Simulation summary

uncovered Cu(111) compared with a SiOCH surrogate, methylated amorphous SiO<sub>2</sub> carrying 2.8 Si-bound CH<sub>3</sub> and 1.4 OH per nm², initial uptake of bis(diethylamino)silane after the inhibitor (dimethylamino)trimethylsilane (100 Pa; a layer with a one-molecule gap in each cell wherever it stays, which leaves SiOCH with none), precursor partial pressure 10 Pa by transition-state theory on r²SCAN+rVV10 (no better than guessing on published processes) (remark: this method missed its lab check on sticking probabilities; first steps on ideal surfaces, not a film's selectivity; one patch of a glass that a learned potential made; the slab may have a lower form; this approach missed its lab check on selectivity; uptake on Cu(111) may be too high; uptake on SiOCH may be too high) -> base-10 logarithm of the uptake rate on Cu(111) relative to SiOCH at 150 °C 2.1, base-10 logarithm of the uptake rate on Cu(111) relative to SiOCH at 250 °C 3.2, base-10 logarithm of the uptake rate on Cu(111) relative to SiOCH at 350 °C 3.9